Within rev-vdW-DF2, the band of the antisymmetric C-H stretch of CH3 bonded to O (2 modes per cell) at the reacting site after the step O-H* + Hf(MeCp)2Me(OMe) → O-Hf(MeCp)Me(OMe)* + MeCpH on α-cristobalite SiO2(101) surface with 4.9 single silanol groups per nm² (cell area 1.6 nm²) (remark: such values missed their lab check in r2SCAN+rVV10; the product may have lower forms) is found to have an intensity-weighted centroid of the harmonic frequencies of 2986 cm-1.
N_O in bixbyite scandium oxide (charge +4, C1 symmetry, local vibrational mode: the highest of 2) was studied in HSE06 at r2SCAN's lattice (remark: its lab check passed, but had no case like this), where its harmonic frequency ω equals 1172 cm-1.
Within RPBE at r2SCAN's lattice, the H_i–N_P center in 3C-gallium phosphide (charge 0, C3v symmetry, local vibrational mode: the 2nd highest of 4, a bend or wag of H across its bond to N, 2-fold degenerate) is found to have a vibrational wavenumber in the harmonic approximation using a cell with 64 sites and a single k point of 917 cm-1.
The band of the antisymmetric Mo-O stretch of O bonded to three Mo (the lower in wavenumber of 2 such; one mode per cell) at the reacting site after the step OMe* → O* + CH3* (earlier: OMe is adsorbed alone) on Mo(110) with no preadsorbed species (cell area 1.1 nm²) was studied in r2SCAN+rVV10 (remark: such values missed their lab check in r2SCAN+rVV10; the product may have lower forms), where its harmonic frequency ω equals 338 cm-1 and its harmonic frequency with H replaced by D equals 337 cm-1.
The band of the rock of CH3 bonded to C (the 2nd highest in wavenumber of 5 such; 4 modes per cell) at the reacting site after the step Si-H* + Mo(NtBu)2(NMe2)2 → Si-Mo(NtBu)2(NMe2)* + HNMe2 on H/Si(100)-(2×1) at 1 ML coverage (one H on each dimerized Si) (cell area 1.2 nm²) was studied in PBEsol (remark: the product may have lower forms), where its intensity-weighted centroid of the harmonic frequencies equals 995 cm-1.
Within PBEsol at r2SCAN's lattice, the H_i–Va_C center in 3C-silicon carbide (3C polytype, charge 0, C2v symmetry, local vibrational mode: the 2nd highest of 2, a bend or wag of H across its bonds to Si and Si) is found to have a harmonic frequency ω of 962 cm-1.
The band of the O-H stretch of OH bonded to two Al (one mode per cell) at the reacting site after the step O-H* + RuCp2 → O-Ru(C5H5)* + CpH on hydroxylated alpha-Al2O3 (0001) carrying 15.3 × 10¹⁴ bridging OH/cm² (cell area 1.4 nm²) was studied in PBEsol (remark: such values missed their lab check in r2SCAN+rVV10; the product may have lower forms), where its harmonic frequency ω equals 3698 cm-1.
Within PBEsol at r2SCAN's lattice, the La_Zr–C_O center in monoclinic zirconia (space group P21/c) (charge 0, at a 4-fold site of O, C1 symmetry, local vibrational mode: the 2nd highest of 2, an asymmetric Zr-C-Zr stretch) (remark: its lab check passed, but had no case like this; may lie within the host's longitudinal optical band) is found to have a harmonic frequency ω of 796 cm-1.
Within r²SCAN, the F_i–F_i center in wurtzite gallium nitride (space group P63mc) (charge -2, Cs symmetry, local vibrational mode: the 2nd highest of 3 found about its light atoms, shared by the defect's F and F, in a phonon gap) (remark: its lab check passed, but had no case like this) is found to have a harmonic frequency ω of 446 cm-1 and a vibrational wavenumber in the harmonic approximation using a cell with 72 sites and a single k point of 436 cm-1.
The band of the O-H stretch of OH bonded to two Hf (one mode per cell) at the reacting site before the step O-H* + SiMe3(NMe2) → O-SiMe3* + HNMe2 on a-HfO2 (6.7 OH/nm²) (cell area 1.2 nm²) was studied in r2SCAN+rVV10 (remark: such values missed their lab check in r2SCAN+rVV10; one small patch, and a learned potential made the glass), where its harmonic frequency ω equals 3856 cm-1, its Morse-estimated fundamental ν01 equals 3669 cm-1 and its harmonic frequency with H replaced by D equals 2808 cm-1.
The band of the antisymmetric deformation of CH3 bonded to Si and W (mixed with the umbrella of CH3 bonded to N; the higher in wavenumber of 2 such; 2 modes per cell) at the reacting site after the step SiMe3(NMe2) → SiMe3* + NMe2* on W(110) with no preadsorbed species (cell area 1.1 nm²) was studied in r2SCAN+rVV10 (remark: such values missed their lab check in r2SCAN+rVV10; the product may have lower forms), where its intensity-weighted centroid of the harmonic frequencies equals 1456 cm-1 and its harmonic frequency with H replaced by D equals 1054 cm-1.
The band of the antisymmetric deformation of CH3 bonded to Si (6 modes per cell) at the reacting site after the step N-H* + SiMe3(NMe2) → N-SiMe3* + HNMe2 on amorphous Si3N4 with 4.3 NH2 and 4.3 NH per nm² (1.2 nm² cell) was studied in PBEsol (remark: such values missed their lab check in r2SCAN+rVV10; one small patch, and a learned potential made the glass; the product may have lower forms), where its intensity-weighted centroid of the harmonic frequencies equals 1387 cm-1.
Within rev-vdW-DF2, the band of the antisymmetric deformation of CH3 bonded to N (the higher in wavenumber of 2 such; 2 modes per cell) at the reacting site after the step SiMe3* → SiMe2* + Me* (earlier: SiMe3(NMe2) dissociates at its bond to NMe2) on Ir(111) with no preadsorbed species (cell area 1.0 nm²) (remark: such values missed their lab check in r2SCAN+rVV10; the product may have lower forms) is found to have an intensity-weighted centroid of the harmonic frequencies of 1420 cm-1.
Within r²SCAN, the O_i–Al_Ga center in IGZO (space group P2/m) (Ga and Zn ordered in rows, charge -2, C1 symmetry, further mode above the host's phonon bands: the 4th highest of 4, largest on an O with 2 Ga and 2 Zn as neighbours) (remark: the structure may be metastable in r2SCAN) is found to have a harmonic frequency ω of 728 cm-1.
Within RPBE, the H_i–Va_W center in 2H-tungsten disulfide (space group P63/mmc) (2H polytype, at the measured lattice, charge 0, Cs symmetry, local vibrational mode: the highest of 3, mainly a stretch of S-H) is found to have a harmonic frequency ω of 2502 cm-1.
Within HSE06 at r2SCAN's lattice, N on O's site next to N on O's site in cubic Y2O3 (space group Ia-3) (charge +2, C2 symmetry, local vibrational mode: the only one, mainly a stretch of N-N) (remark: its lab check passed, but had no case like this) is found to have a harmonic frequency ω of 1510 cm-1.
Within r2SCAN+rVV10, a gain peak (mostly the O-H stretch of OH bonded to Si) in the infrared difference spectrum (after less before, reacting groups only, field normal to the surface, 20 cm-1 line width) of the step O-H* + Hf(NMe2)4 → O-Hf(NMe2)3* + HNMe2 on Si0.5Ge0.5(100) dimer row with OH on Si and H on Ge in every dimer, alternating side to side (cell area 1.2 nm²) (remark: one random arrangement of the alloy; the product may have lower forms) is found to have a harmonic frequency ω of 3783 cm-1.
Within r2SCAN+rVV10, the band of the less bonded S-H stretch of hydrogen-bonded SH2 bonded to Zn (one mode per cell) on zinc-blende ZnS(110), with one H2S for each top Zn, a third of them split into SH and H (1.2 nm² cell) is found to have a harmonic frequency ω of 2428 cm-1 and a harmonic frequency with H replaced by D of 1743 cm-1.
The Si_La–N_O center in hexagonal lanthanum oxide (charge +2, at a 4-fold site of O, C1 symmetry, local vibrational mode: the 3rd highest of 5) was studied in PBEsol at r2SCAN's lattice (remark: its lab check passed, but had no case like this), where its harmonic frequency ω equals 774 cm-1.
The band of the Ge-S stretch of S bonded to Ge and Hf (mixed with the Hf-S stretch of S bonded to Ge and Hf; one mode per cell) at the reacting site after the step S-H* + HfCl4 → S-HfCl3* + HCl on Ge(100)-(2×1) with coadsorbed SH and H (one pair per dimer, all SH along one edge of the dimer row) (cell area 1.3 nm²) was studied in PBEsol (remark: the product may have lower forms), where its harmonic frequency ω equals 363 cm-1.